With r²SCAN+U, we obtain for tetragonal Sr₂CrTaO₆ (I4/m) a density of 6.82 g/cm³.

Calculations on CoAl2 (P-62m) with DFT (r2SCAN) yield an Im ε_inter at ħω = 0.5 eV of 74, an Im ε_inter at ħω = 0.75 eV of 39, an Im ε_inter at ħω = 1 eV of 23, an Im ε_inter at ħω = 1.25 eV of 19, an Im ε_inter at ħω = 1.5 eV of 16 and an Im ε_inter at ħω = 2 eV of 15.

Calculations on monoclinic rubidium tetraperoxomolybdate(VI) (P2₁/c) with DFT (r2SCAN) yield a m_h* (⊥ ab plane) of 24 mₑ, a hole effective mass along the b axis of 34 mₑ and a m*_h,a of 42 mₑ.

Calculations on rhombohedral Au₂SbSe (R-3m) with DFT (r2SCAN) yield an Im ε_inter at ħω = 3 eV of 12 and an Im ε_inter at ħω = 5 eV of 4.9.